DFT results

LAK on r2SCAN geometries predicts that an O atom (bonded to 3 In and 1 Ga; 3.59 Å from the defect) at an O vacancy (charge 0; the missing O was bonded to 2 In and 1 Ga; nearest metals Ga at 1.7 Å, In at 2.0 Å, In at 2.5 Å, Zn at 2.9 Å and In at 3.0 Å) in a-InGaZnO4 (cooling rate 270 K/ps) (remark: such values missed their lab check; a learned potential made the glass) has a C_Q (e²qQ/h) of ¹⁷O of 1.26 MHz. LAK on r2SCAN geometries predicts that an O atom (bonded to 3 In and 1 Zn; 3.37 Å from the defect) at an O vacancy holding one H (charge +1; as H on metal; the missing O was bonded to 1 In, 1 Ga and 2 Zn; nearest metals Ga at 1.7 Å, Zn at 2.1 Å, In at 2.5 Å, Zn at 2.8 Å and Zn at 3.5 Å) in a-In–Ga–Zn–O with cation ratio In:Ga:Zn = 4:2:3 (remark: such values missed their lab check; a learned potential made the glass) has a C_Q (e²qQ/h) of ¹⁷O of 2.15 MHz. LAK on r2SCAN geometries predicts that an O atom (bonded to 2 In and 2 Zn; 2.81 Å from the defect) at interstitial H (charge +1; as a hydroxyl; nearest metals In at 2.5 Å, In at 2.6 Å, In at 2.9 Å, In at 3.2 Å and Zn at 3.2 Å) in amorphous oxide of In and Zn in the atomic ratio 1:1 (remark: such values missed their lab check; a learned potential made the glass; includes a lasting rearrangement of the glass) has a C_Q (e²qQ/h) of ¹⁷O of -1.94 MHz. HSE06 on r2SCAN geometries gives an O atom (bonded to 3 In; 3.00 Å from the defect) at an O vacancy holding one H (charge -1; as H on metal; the missing O was bonded to 2 In and 1 Ga; nearest metals In at 2.0 Å, In at 2.0 Å, In at 3.4 Å, In at 3.4 Å and In at 3.5 Å) in amorphous oxide of In and Ga in the atomic ratio 3:1 (remark: such values missed their lab check; a learned potential made the glass; metals trap two of the electrons, and in HSE06 such forms are almost never as stable as charge +1) a C_Q (e²qQ/h) of ¹⁷O of 4.23 MHz. LAK on r2SCAN geometries gives an O atom (bonded to 2 In and 2 Zn; 3.38 Å from the defect) at an O vacancy (charge +2; the missing O was bonded to 2 In and 1 Ga; nearest metals Ga at 2.0 Å, In at 2.0 Å, In at 2.9 Å, In at 3.4 Å and Ga at 3.5 Å) in amorphous In-Ga-Zn oxide (In:Ga:Zn = 1:2:1) (remark: such values missed their lab check; a learned potential made the glass; includes a lasting rearrangement of the glass) a C_Q (e²qQ/h) of ¹⁷O of -2.37 MHz. HSE06 on r2SCAN geometries gives an O atom (bonded to 1 In and 3 Zn; 2.66 Å from the defect) at an O vacancy (charge +2; the missing O was bonded to 1 In and 3 Zn; nearest metals Zn at 1.7 Å, In at 2.0 Å, Zn at 2.6 Å, Zn at 3.1 Å and Zn at 3.2 Å) in amorphous oxide of In and Zn in the atomic ratio 1:3 (remark: such values missed their lab check; a learned potential made the glass) a C_Q (e²qQ/h) of ¹⁷O of 2.25 MHz. r2SCAN predicts that an O atom (bonded to 2 Ga and 1 Zn; 3.74 Å from the defect) at interstitial H (charge -1; as H on metal; nearest metals In at 1.9 Å, In at 2.0 Å, In at 2.7 Å, Zn at 2.9 Å and In at 3.2 Å) in a-In–Ga–Zn–O with cation ratio In:Ga:Zn = 3:1:1 (remark: such values missed their lab check; a learned potential made the glass; usually not the lowest form at this charge; includes a lasting rearrangement of the glass) has a C_Q (e²qQ/h) of ¹⁷O of 4.34 MHz and an EFG asymmetry parameter η of 0.59. LAK on r2SCAN geometries gives an O atom (bonded to 4 In; to 3 In without the defect; 2.76 Å from the defect) at interstitial H (charge +1; as a hydroxyl; nearest metals Zn at 2.2 Å, Zn at 2.3 Å, In at 2.7 Å, In at 2.7 Å and In at 2.8 Å) in amorphous In-Ga-Zn oxide (In:Ga:Zn = 4:1:1) (remark: such values missed their lab check; a learned potential made the glass; includes a lasting rearrangement of the glass) a C_Q (e²qQ/h) of ¹⁷O of 3.69 MHz. LAK on r2SCAN geometries predicts that an O atom (bonded to 1 Ga and 3 Zn at 1.89 to 2.08 Å) in amorphous oxide of Ga and Zn in the atomic ratio 1:1 (undefected host, quenched structure no. 1) (remark: such values missed their lab check; a learned potential made the glass; the sign means little, as η is near 1) has a C_Q (e²qQ/h) of ¹⁷O of -2.96 MHz. r2SCAN gives an O atom (bonded to 2 In and 2 Zn; 3.94 Å from the defect) at an O vacancy holding one H (charge -1; as H on metal; the missing O was bonded to 2 Ga and 1 Zn; nearest metals Ga at 1.6 Å, Zn at 2.0 Å, In at 3.0 Å, Zn at 3.2 Å and Zn at 3.4 Å) in a-In–Ga–Zn–O with cation ratio In:Ga:Zn = 1:1:2 (remark: such values missed their lab check; a learned potential made the glass; it may ionize in a larger cell; metals trap two of the electrons, and in HSE06 such forms are almost never as stable as charge +1; includes a lasting rearrangement of the glass) a C_Q (e²qQ/h) of ¹⁷O of 1.94 MHz and an EFG asymmetry parameter η of 0.73. r2SCAN gives an O atom (bonded to 1 Ga and 2 Zn; to 1 Ga and 3 Zn without the defect; 3.02 Å from the defect) at an O vacancy holding one H (charge +1; as H on metal; the missing O was bonded to 2 Ga and 2 Zn; nearest metals Ga at 1.9 Å, Zn at 2.0 Å, Zn at 2.3 Å, Ga at 2.4 Å and Ga at 3.2 Å) in amorphous oxide of Ga and Zn in the atomic ratio 5:1 (remark: such values missed their lab check; a learned potential made the glass) a C_Q (e²qQ/h) of ¹⁷O of 4.48 MHz and an EFG asymmetry parameter η of 0.61. r2SCAN gives an O atom (bonded to 4 In; 2.81 Å from the defect) at an O vacancy (charge 0; the missing O was bonded to 3 In; nearest metals In at 1.7 Å, In at 2.1 Å, In at 2.3 Å, In at 3.3 Å and In at 4.0 Å) in In2O3 in the amorphous phase (remark: such values missed their lab check; a learned potential made the glass; the structure isn't a minimum in HSE06; it may ionize in a larger cell; the sign means little, as η is near 1) a C_Q (e²qQ/h) of ¹⁷O of -4.00 MHz and an EFG asymmetry parameter η of 0.97. r2SCAN gives an O atom (bonded to 2 Ga and 1 Zn; 3.00 Å from the defect) at interstitial H (charge -1; as H on metal; nearest metals In at 1.8 Å, Ga at 2.7 Å, Ga at 2.7 Å, Zn at 2.8 Å and Zn at 2.9 Å) in amorphous In-Ga-Zn oxide (In:Ga:Zn = 1:3:2) (remark: such values missed their lab check; a learned potential made the glass; usually not the lowest form at this charge) a C_Q (e²qQ/h) of ¹⁷O of 4.47 MHz and an EFG asymmetry parameter η of 0.74. LAK on r2SCAN geometries gives an O atom (bonded to 2 In and 2 Zn; to 2 In and 1 Zn without the defect; 2.57 Å from the defect) at interstitial H (charge -1; as H on metal; nearest metals In at 1.9 Å, Zn at 1.9 Å, Zn at 3.0 Å, In at 3.1 Å and In at 3.3 Å) in a-In–Ga–Zn–O with cation ratio In:Ga:Zn = 5:1:6 (remark: such values missed their lab check; a learned potential made the glass; usually not the lowest form at this charge) a C_Q (e²qQ/h) of ¹⁷O of 3.29 MHz. HSE06 on r2SCAN geometries predicts that an O atom (bonded to 1 In and 3 Zn; 3.93 Å from the defect) at interstitial H (charge -1; as H on metal; nearest metals Zn at 1.6 Å, Zn at 2.0 Å, Zn at 2.5 Å, Zn at 2.7 Å and Zn at 3.1 Å) in a-In–Ga–Zn–O with cation ratio In:Ga:Zn = 1:1:4 (remark: such values missed their lab check; a learned potential made the glass; usually not the lowest form at this charge) has a C_Q (e²qQ/h) of ¹⁷O of 2.29 MHz. r2SCAN gives an O atom (bonded to 3 In and 1 Ga; 2.44 Å from the defect) at interstitial H (charge +1; as a hydroxyl; nearest metals In at 2.5 Å, In at 2.6 Å, Ga at 2.6 Å, In at 2.6 Å and In at 2.7 Å) in amorphous oxide of In and Ga in the atomic ratio 2:1 (remark: such values missed their lab check; a learned potential made the glass) a C_Q (e²qQ/h) of ¹⁷O of 1.65 MHz and an EFG asymmetry parameter η of 0.84. r2SCAN gives an O atom (bonded to 3 In and 1 Zn; 2.73 Å from the defect) at an O vacancy holding one H (charge +1; as H on metal; the missing O was bonded to 1 In, 1 Ga and 1 Zn; nearest metals Ga at 1.8 Å, Zn at 1.9 Å, In at 2.2 Å, In at 3.5 Å and Ga at 3.5 Å) in a-In–Ga–Zn–O with cation ratio In:Ga:Zn = 2:1:2 (remark: such values missed their lab check; a learned potential made the glass; the sign means little, as η is near 1) a C_Q (e²qQ/h) of ¹⁷O of -2.10 MHz and an EFG asymmetry parameter η of 0.92. r2SCAN gives an O atom (bonded to 3 In and 1 Ga; 3.37 Å from the defect) at an O vacancy holding two H (charge +2; as one H on metal and a hydroxyl; the missing O was bonded to 4 In; nearest metals In at 2.1 Å, In at 2.2 Å, In at 2.3 Å, In at 2.3 Å and In at 3.4 Å) in amorphous In-Ga-Zn oxide (In:Ga:Zn = 10:1:1) (remark: such values missed their lab check; a learned potential made the glass) a C_Q (e²qQ/h) of ¹⁷O of -2.36 MHz and an EFG asymmetry parameter η of 0.26. r2SCAN predicts that an O atom (bonded to 1 In and 3 Zn at 1.97 to 2.15 Å) in amorphous oxide of In and Zn in the atomic ratio 1:5 (undefected host, quenched structure no. 2) (remark: such values missed their lab check; a learned potential made the glass) has a C_Q (e²qQ/h) of ¹⁷O of 2.72 MHz and an EFG asymmetry parameter η of 0.84. HSE06 on r2SCAN geometries gives an O atom (bonded to 3 In at 2.07 to 2.19 Å) in a-In–Ga–Zn–O with cation ratio In:Ga:Zn = 2:1:1 (undefected host, quenched structure no. 5) (remark: such values missed their lab check; a learned potential made the glass) a C_Q (e²qQ/h) of ¹⁷O of 5.25 MHz. HSE06 on r2SCAN geometries predicts that an O atom (bonded to 1 In and 2 Zn; 3.04 Å from the defect) at interstitial H (charge -1; as H on metal; nearest metals Zn at 1.7 Å, In at 2.0 Å, Zn at 2.7 Å, In at 2.8 Å and In at 3.2 Å) in amorphous oxide of In and Zn in the atomic ratio 2:1 (remark: such values missed their lab check; a learned potential made the glass; usually not the lowest form at this charge) has a C_Q (e²qQ/h) of ¹⁷O of -5.04 MHz. r2SCAN predicts that an O atom (bonded to 3 Ga at 1.82 to 2.00 Å) in Ga2O3 in the amorphous phase (undefected host, quenched structure no. 3) (remark: such values missed their lab check; a learned potential made the glass) has a C_Q (e²qQ/h) of ¹⁷O of 5.98 MHz and an EFG asymmetry parameter η of 0.30. HSE06 on r2SCAN geometries gives an O atom (bonded to 2 In and 1 Ga at 1.80 to 2.12 Å) (the higher in coupling of 2 such) in a-In–Ga–Zn–O with cation ratio In:Ga:Zn = 2:2:1 (undefected host, quenched structure no. 2) (remark: such values missed their lab check; a learned potential made the glass) a C_Q (e²qQ/h) of ¹⁷O of 4.53 MHz. LAK on r2SCAN geometries gives an O atom (neighbours Ga at 1.83 Å (which has 5 O), Ga at 1.90 Å (3 O), Ga at 1.92 Å (5 O); 2.64 Å from the defect) at an O vacancy holding one H (charge -1; as H on metal; the missing O was bonded to 1 In and 2 Ga; nearest metals Ga at 1.4 Å, In at 1.9 Å, Ga at 2.1 Å, In at 3.4 Å and Ga at 3.5 Å) in amorphous In-Ga-Zn oxide (In:Ga:Zn = 1:4:1) (remark: such values missed their lab check; a learned potential made the glass; metals trap two of the electrons, and in HSE06 such forms are almost never as stable as charge +1) a C_Q (e²qQ/h) of ¹⁷O of 4.98 MHz and an EFG asymmetry parameter η of 0.30. r2SCAN predicts that an O atom (bonded to 2 In, 1 Ga and 1 Zn at 1.86 to 2.30 Å) in amorphous In-Ga-Zn oxide (In:Ga:Zn = 3:1:2) (defect-free, quenched sample 7) (remark: such values missed their lab check; a learned potential made the glass) has a C_Q (e²qQ/h) of ¹⁷O of 2.79 MHz and an EFG asymmetry parameter η of 0.23. r2SCAN gives an O atom (bonded to 2 In and 2 Zn; 2.99 Å from the defect) at an O vacancy holding one H (charge +1; as H on metal; the missing O was bonded to 1 In, 1 Ga and 2 Zn; nearest metals Ga at 1.8 Å, Zn at 2.0 Å, Zn at 2.4 Å, In at 2.6 Å and Zn at 3.5 Å) in a-In–Ga–Zn–O with cation ratio In:Ga:Zn = 2:1:3 (remark: such values missed their lab check; a learned potential made the glass) a C_Q (e²qQ/h) of ¹⁷O of 5.59 MHz and an EFG asymmetry parameter η of 0.08. r2SCAN predicts that an O atom (bonded to 2 In and 1 Ga; 3.85 Å from the defect) at interstitial H (charge -1; as a hydroxyl; nearest metals Zn at 2.4 Å, Ga at 2.5 Å, In at 2.6 Å, In at 2.7 Å and In at 2.8 Å) in a-In–Ga–Zn–O with cation ratio In:Ga:Zn = 5:1:3 (remark: such values missed their lab check; a learned potential made the glass; metals trap two of the electrons, and in HSE06 such forms are almost never as stable as charge +1) has a C_Q (e²qQ/h) of ¹⁷O of 4.42 MHz and an EFG asymmetry parameter η of 0.81.